Simulation summary

At the DFT (PBEsol) level, CN2Nb4 (I-4m2) shows an electron-phonon resistivity at 300 K of 37.4 μΩ cm.

According to DFT (PBEsol), Al2Cu2IrPtZr2 (P-4m2) has a density of states N(E) averaged over approximately EF ± 0.2 eV of 0.564 states/eV per atom.